Computed values

baddeleyite (ZrO<sub>2</sub>), O<sub>i</sub>, charge +1, spin 1/2, about C1 symmetry, nucleus: Zr with 8 O at 2.07 to 2.59 Å, 2.59 Å from the atom with the most spin | DD-PBE0 on HSE06 geometries (remark: this charge is never the stable one; the isotropic part lacks core polarization) | ⁹¹Zr anisotropic hyperfine coupling constant b (A∥ = a + 2b) 0.07 MHz